With rev-vdW-DF2, we obtain for the reaction Ni(tmeda)Cl2* + Al(C2H5)3* → Ni(tmeda)Cl* + Al(C2H5)3Cl* on Al-terminated NiAl(100) (tmeda: tetramethylethylenediamine) (remark: the barrier may be far too high, as the path may not begin at the reactant's lowest pose) a Ni-Cl distance in the transition state (breaking bond) of 2.72 Å, a Cl-Al distance in the transition state (forming bond) of 3.11 Å, a magnitude of the transition state's imaginary frequency (rigid slab) of 59 cm-1, a net Bader charge on the adsorbate in the transition state of -2.63 e and a zero-point correction to the forward barrier of -0.01 eV.

With rev-vdW-DF2, we obtain for the reaction Ni(tmeda)Cl2* + Al(N(CH3)2)2* → Ni(tmeda)Cl* + Al(N(CH3)2)2Cl* on Al-terminated Ni2Al3(10-11) (tmeda: tetramethylethylenediamine) a Ni-Cl distance in the transition state (breaking bond) of 3.13 Å, a Cl-Al distance in the transition state (forming bond) of 3.88 Å, a magnitude of the transition state's imaginary frequency (rigid slab) of 40 cm-1 and a zero-point correction to the forward barrier of -0.04 eV.